Simulation summary

tetragonal BeMgCd2Te4 [P-42m, #111] / PBEsol / low-frequency dielectric constant: 10.2
monoclinic Ba2Ag2S2Se [C2/m, #12], (001) in-plane biaxial strain of +3%, no out-of-plane cell relaxation / DSH / calculated bandgap: 2.59 eV
tetragonal TiNb2Mn3 [P4/mmm, #123] / HSE06 (remark: doubtful: it includes the strain energy of another functional's geometry) / formation energy from the elements: 0.50 eV per atom
orthorhombic Cu2ZnI2Cl2 [Cmm2, #35] / MS-B86bl / average electron effective mass: 0.30 m_e
tetragonal Y3Zn2In [P4/mmm, #123] / rev-vdW-DF2 / density of states within about 0.2 eV of the Fermi energy: 0.893 states/eV per atom
hexagonal VTaCN [P-6m2, #187] / PBEsol / θ_D from elastic constants: 494.5 K
rhombohedral CsCaN3O6 [R3, #146] / r2SCAN / a: 7.813 Å / c-axis lattice parameter: 9.599 Å / D_calc: 3.053 g cm⁻³ / nearest-neighbor distance averaged over all atoms: 1.541 Å
CdY4Se7 [Cm], on the lattice of MgY4Se7 / r2SCAN / low-frequency dielectric constant: 19.8
rhombohedral BiAlO3 [R3c, #161], [1-100], [11-20] shear strain component = +6.75% / PBEsol / minimum optical phonon frequency ω_min at the Γ point (imaginary modes negative): 76.58 cm^-1 / ε_∞ (isotropic average): 6.234 / n_∞ (orientational average): 2.497
trigonal CoAuIn3 [P3m1, #156], under 9 GPa / PBEsol / out-of-plane (c-axis) ρλ product: 30.16 10⁻¹⁶ Ω m²
tetragonal NaAlSe2 [I-42d, #122] / HISS / calculated minimum direct band gap: 4.140 eV
tetragonal SrPdSi3 [I4mm, #107] / r2SCAN / V/N: 18.6 Å3/atom
monoclinic WZn [P21/m, #11] / r2SCAN / formation energy from the elements: 0.18 eV per atom
tetragonal ZrNiCuSi2 [I-4m2, #119] / PBEsol / density of states within about 0.2 eV of the Fermi energy: 0.280 states/eV per atom
hexagonal CaYPd4In2 [P-6m2, #187] / PBEsol / V/N: 19.9 Å3/atom
IrRu3 [Cmmm] / vdW-DF3-opt2 / V/N: 13.8 Å3/atom